Simulation summary

Within DFT-HSE06, a vacancy of Al next to a vacancy of N in wurtzite AlN [P63mc] (in its lowest form at each charge) (remark: not checked against measurements) is found to have a change in formation energy at a hydrostatic volume change of -1.5% (charge -1, Fermi level at the valence band top) of 76 meV, a change in formation energy at a hydrostatic volume change of +1.5% (charge -1, Fermi level at the valence band top) of -99 meV, a change in formation energy at -2% biaxial strain in the (001) plane (charge -1, Fermi level at the valence band top) of 324 meV, a change in formation energy at +2% biaxial strain in the (001) plane (charge -1, Fermi level at the valence band top) of -547 meV, a change in formation energy at -1% strain under uniaxial stress along [100] in the most favourable orientation (charge -1, Fermi level at the valence band top) of 69 meV and a change in formation energy at +1% strain under uniaxial stress along [100] in the most favourable orientation (charge -1, Fermi level at the valence band top) of -91 meV.

Within DFT-HSE06, As on Si's site next to interstitial F in diamond cubic Si [Fd-3m] (in its lowest form at each charge) is found to have a change in formation energy at a hydrostatic volume change of -1.5% (charge 0) of 89 meV, a change in formation energy at a hydrostatic volume change of +1.5% (charge 0) of -87 meV, a change in formation energy at -2% biaxial strain in the (001) plane in the most favourable orientation (charge 0) of 149 meV, a change in formation energy at +2% biaxial strain in the (001) plane in the most favourable orientation (charge 0) of -146 meV, a change in formation energy at -1% strain under uniaxial stress along [110] in the most favourable orientation (charge 0) of 32 meV and a change in formation energy at +1% strain under uniaxial stress along [110] in the most favourable orientation (charge 0) of -37 meV.

N_{O} in baddeleyite-type hafnium oxide (energetically preferred configuration in each charge state) was studied in DFT-HSE06 (remark: not checked against measurements), where its change in formation energy at a hydrostatic volume change of -1.5% (charge -1, Fermi level at the valence band top) equals 59 meV, its change in formation energy at a hydrostatic volume change of +1.5% (charge -1, Fermi level at the valence band top) equals -37 meV, its change in formation energy at -2% biaxial strain in the (001) plane (charge -1, Fermi level at the valence band top) equals 167 meV, its change in formation energy at +2% biaxial strain in the (001) plane (charge -1, Fermi level at the valence band top) equals -99 meV, its change in formation energy at -1% strain under uniaxial stress along [100] (charge -1, Fermi level at the valence band top) equals 56 meV and its change in formation energy at +1% strain under uniaxial stress along [100] (charge -1, Fermi level at the valence band top) equals -52 meV.

Within DFT-HSE06, Rh_{Si} in β-silicon carbide (energetically preferred configuration in each charge state) (remark: not checked against measurements) is found to have a change in formation energy at a hydrostatic volume change of -1.5% (charge 0) of 108 meV, a change in formation energy at a hydrostatic volume change of +1.5% (charge 0) of -104 meV, a change in formation energy at -2% biaxial strain in the (001) plane in the most favourable orientation (charge 0) of 48 meV, a change in formation energy at +2% biaxial strain in the (001) plane in the most favourable orientation (charge 0) of -254 meV, a change in formation energy at -1% strain under uniaxial stress along [110] in the most favourable orientation (charge 0) of 13 meV and a change in formation energy at +1% strain under uniaxial stress along [110] in the most favourable orientation (charge 0) of -95 meV.